DFT results

gas-phase reaction Ta(NtBu)(NEtMe)3 + H2O → Ta(NtBu)(NEtMe)2(OH) + HNEtMe
functional: ωB97M(2)//PBE0-D3(BJ)
remark: not checked against measurements
ΔH(298 K) of reaction: -44.7 kJ/mol

bare Ru(0001) surface, reaction [C5H14NSi]* + AlMe3 → Me* + [C5H14NSi]AlMe2* (AlMe3 = trimethylaluminium) at a full inhibitor layer of (dimethylamino)trimethylsilane (bound by SiMe3(NMe2) → SiC5H14N* + ½ H2; 1.9 per nm²), in-plane cell area 1.57 nm²
functional: optB88-vdW//r²SCAN+rVV10
remark: not checked against measurements; an unconfirmed saddle
ΔE‡ relative to the separated reactants: 0.68 eV
activation barrier from the adsorbed state: 1.48 eV

organosilicate glass (SiCOH) with CH3/Si = 1/3 (Si$_{30}$C$_{10}$O$_{55}$H$_{30}$ model), reaction Si-O + H2O → Si-OH + H-O of one molecule with one Si-O bond, one site picked for a low-lying TS, d(Si–O) = 1.64 Å, ∠Si–O–Si = 124°, attacked Si bound to 3 O + 1 C, leaving O to 2 Si
functional: rev-vdW-DF2 on r²SCAN+rVV10 geometries
remark: not checked against measurements; the glass is a bond-switching model
relative energy ΔE of the reactant complex (free gas + empty glass = 0): -0.45 eV

the gas-phase dissociative ionization e⁻ + GeHMe2Cl → GeHMe2⁺ + Cl + 2 e⁻
functional: CCSD(T)//ωB97X-D3(BJ)
remark: not checked against measurements
thermodynamic threshold energy at 0 K: 11.16 eV

gas-phase ion-pair formation e⁻ + Si(NEt2)(OMe)2 → Si(OMe)2⁺ + NEt2⁻ + e⁻
functional: r²SCAN-D4//ωB97X-D3(BJ)
remark: not checked against measurements
thermodynamic threshold energy at 0 K: 9.63 eV

the aqueous conversion of [ZrF5(H2O)]⁻ (octahedral, singlet) to [ZrF5(H2O)2]⁻ (pentagonal bipyramidal, singlet), balanced by liquid water
functional: PBE0-D3(BJ)/SMD//B3LYP-D4 with no outer waters
remark: not checked against measurements
standard Gibbs energy difference (products − reactants) at 25 °C: 23.7 kJ/mol

amorphous HfO2 with 6.7 OH per nm², isopropoxodimethylaluminium adsorbed, 1.19 nm² cell, gas at 10 Pa
functional: transition-state theory on optB88-vdW//r²SCAN+rVV10
remark: not checked against measurements; includes a rearrangement of the surface; one patch of a glass that a learned potential made
lg θ$_{eq}$ for molecular adsorption at 250 °C, with no reactions considered: 0.0

Gd- and Nb-codoped o-HfO$_{2}$ (Pca2₁), Gd at 6.25% and Nb at 6.25% of the cation sublattice, σ = 0, single SQS configuration, Hf$_{28}$Gd$_{2}$Nb$_{2}$O$_{64}$
functional: r²SCAN+rVV10
remark: not checked against measurements
orientationally averaged ε$_{∞}$: 4.83